[DFT-r2SCAN] K2Li3I5 [C2/m], Zn substituting for Li (4-fold site), 1 in 9: substitution energy = 3.24 eV
[r2SCAN+rVV10] pyrite-type SiN2, Ru_Si center, site fraction 1/16 (remark: doubtful: it includes the strain energy of another functional's geometry): substitution energy = 5.46 eV
[vdW-DF2] trigonal Zn5HgS5Se [P3m1], P_S center (site 5 of 5), site fraction 1/20 (remark: doubtful: it includes the strain energy of another functional's geometry): substitution energy = 2.18 eV
[DFT-HSE06] Cu2ZnGeTe4 [I-4], Zr substituting for Cu (site 2 of 2), 1 in 8 (remark: doubtful: it includes the strain energy of another functional's geometry): substitution energy = 0.41 eV
[DFT-HSE06] ε-titanium monoxide, Cr_Ti center (3-fold site), site fraction 1/18: substitution energy = 2.93 eV
[DFT-PBEsol] monoclinic ordered Sn0.125Ge0.75Si0.125 [Cm], In_Ge center (site 4 of 12), site fraction 1/36: substitution energy = 0.44 eV
[DFT-PBEsol] monoclinic Cu (copper) [C2/m], Fe_Cu center (site 1 of 2), site fraction 1/27: substitution energy = 0.85 eV
[DFT-r2SCAN] Ta6WMo5 [C2/m], V substituting for Mo (site 3 of 3), 1 in 10: substitution energy = 0.45 eV
[SevenNet-l3i5 (machine-learned potential)] triclinic ordered InAs0.25Sb0.75 [P-1], P_As center, site fraction 1/4: substitution energy = -0.29 eV
[DFT-HSE06] monoclinic BaIrO3 (barium iridate) [C2/c], Bi_Ba center (10-fold site), site fraction 1/6: substitution energy = 4.07 eV
[SOGGA] trigonal TlPdY [P31m], In_Tl center, site fraction 1/9 (remark: doubtful: it includes the strain energy of another functional's geometry): substitution energy = -0.42 eV
[DFT-HSE06] trigonal Pd2Si (palladium silicide) [P31m], Ni_Si center (site 2 of 2), site fraction 1/9 (remark: doubtful): substitution energy = 2.56 eV
[PET-OMat-S (machine-learned potential)] V2MoFe [P4/mmm], Co substituting for Fe, 1 in 8: substitution energy = 0.09 eV
[r2SCAN+SOC] hexagonal Zn5Sr [P6/mmm], Ga_Zn center (6-fold site), site fraction 1/30 (remark: doubtful: it includes the strain energy of another functional's geometry): substitution energy = -0.08 eV
[MACE-MPA-0 (machine-learned potential)] monoclinic SrBeF4 (strontium fluoroberyllate) [P21/c], Li_Be center, site fraction 1/8: substitution energy = 3.06 eV
[DFT-HSE06] hexagonal Sb2Te, Co_Sb center (site 3 of 3), site fraction 1/24 (remark: doubtful: it includes the strain energy of another functional's geometry): substitution energy = 2.07 eV
[DFT-r2SCAN] monoclinic Al2Ga3N2As3 [Cm], Pb_Al center (next to 2 N), site fraction 1/8 (remark: doubtful: it includes the strain energy of another functional's geometry): substitution energy = 2.16 eV
[DFT-PBEsol] orthorhombic Zn2MgO3 [C2221], Cu_Mg center, site fraction 1/8: substitution energy = 5.03 eV
[DFT-PBEsol] monoclinic SnGe5 [Cm], In_Sn center, site fraction 1/6 (remark: doubtful): substitution energy = 0.32 eV
[SG4] CsRbOsO4 [I-4], K-on-Rb substitution, 1-in-4 replacement: substitution energy = -0.01 eV
[WC] triclinic ordered AlAs0.625Sb0.375 [P1], Sn_Sb center (site 3 of 3), site fraction 1/6 (remark: doubtful: it includes the strain energy of another functional's geometry): substitution energy = 1.12 eV
[DFT-r2SCAN] monoclinic CuPtTe4 [P2/m], Co_Cu center, site fraction 1/8: substitution energy = -0.38 eV
[DFT-HSE06] orthorhombic Al3Ga4P7 [Imm2], Si_Ga center (site 1 of 2), site fraction 1/8 (remark: doubtful: it includes the strain energy of another functional's geometry): substitution energy = 1.69 eV
[DFT-HSE06] BaHf3N4 [P63/mmc], Bi substituting for Hf (site 2 of 2), 1 in 18: substitution energy = 6.55 eV